First-principles data

ScPt2Ag in P4/mmm by HSE06 → mean density of states in a window of roughly ±0.4 eV centred on E_F 0.152 states/eV per atom
W8NbMo in P-1, triclinic by HSEsol+SOC → mean density of states in a window of roughly ±0.4 eV centred on E_F 0.314 states/eV per atom
InGaSb in P6_3/mmc, hexagonal by rSCAN → mean density of states in a window of roughly ±0.4 eV centred on E_F 0.356 states/eV per atom
BaSrCa2N8 in P2, monoclinic by PBEsol → mean density of states in a window of roughly ±0.4 eV centred on E_F 0.452 states/eV per atom, G_Hill 31.13 GPa, VRH-averaged elastic modulus E 80.46 GPa, frequency of the highest optical mode at Γ in the computed cell 1595 cm⁻¹, E_mix (ref. SrCaN4 and BaCaN4, both C2) 6.587 meV atom⁻¹, Poisson's ratio (Hill) 0.292
Mg2Pt2Ga in C2/m, monoclinic by r²SCAN → mean density of states in a window of roughly ±0.4 eV centred on E_F 0.303 states/eV per atom
Ti3AlN2 MAX phase, in the Ti3GaN2 lattice by HSE06 → mean density of states in a window of roughly ±0.4 eV centred on E_F 0.355 states/eV per atom
YFeB in P4/nmm, tetragonal by HSE06 (remark: doubtful: the cell isn't fully relaxed) → mean density of states in a window of roughly ±0.4 eV centred on E_F 0.418 states/eV per atom, spin polarisation near the Fermi level 9.60 %, highest spin moment of any atom 2.636 μB
Ti6CoCuRh4 in I4/mmm, tetragonal by HSE06 → mean density of states in a window of roughly ±0.4 eV centred on E_F 0.601 states/eV per atom, spin polarisation near the Fermi level 23.82 %, highest spin moment of any atom 1.900 μB
LaIrGa3 in Fmm2, orthorhombic by r²SCAN → mean density of states in a window of roughly ±0.4 eV centred on E_F 0.530 states/eV per atom
CdSi in Cmcm by PBEsol → mean density of states in a window of roughly ±0.4 eV centred on E_F 0.350 states/eV per atom
La6N4TeS in C2/m, monoclinic by LDA → mean density of states in a window of roughly ±0.4 eV centred on E_F 0.211 states/eV per atom
PbGe2 in Cm, monoclinic by LDA → mean density of states in a window of roughly ±0.4 eV centred on E_F 0.141 states/eV per atom
Cr5Mn in Cmmm, orthorhombic by r²SCAN (remark: doubtful: two programs disagree under PBEsol) → mean density of states in a window of roughly ±0.4 eV centred on E_F 0.518 states/eV per atom, highest spin moment of any atom 3.554 μB
Sc6Co4NiPd in I4/mmm, tetragonal by rVV10 → mean density of states in a window of roughly ±0.4 eV centred on E_F 0.540 states/eV per atom, spin polarisation near the Fermi level 16.46 %, highest spin moment of any atom 0.749 μB
Pd9AlIn2 in Immm, orthorhombic, (001)-plane biaxial strain: +1.6% by r²SCAN+SOC → mean density of states in a window of roughly ±0.4 eV centred on E_F 0.482 states/eV per atom
Mg2PdPtH8 in C2/m, monoclinic by r²SCAN → mean density of states in a window of roughly ±0.4 eV centred on E_F 0.041 states/eV per atom